Calculated properties

Q: What does HSE06 give for a pair made of oxygen at an interstitial site and nitrogen replacing carbon (Oᵢ–N_C) in 4H-SiC (4H polytype, charge 0, spin 1/2, on the quasi-cubic site of C, about Cs symmetry) (remark: this charge is never the stable one)?
A: The N↑ − N↓ summed over all C atoms is 0.26 electrons, the N↑ − N↓ summed over all N atoms is 0.06 electrons, the N↑ − N↓ summed over all O atoms is 0.01 electrons and the N↑ − N↓ summed over all Si atoms is 0.67 electrons.